Sb substituting for Si in SnSiGe2 (Amm2) (1 in 8) was studied in HSE06, where its calculated largest gap near E_F equals 0.366 eV and its calculated energy gap between occupied and unoccupied states equals 0.000 eV.

AlB2-type hafnium diboride (P6/mmm) was studied in LDA, where its density of states N(E) averaged over approximately E_F ± 0.4 eV equals 0.098 states/eV per atom.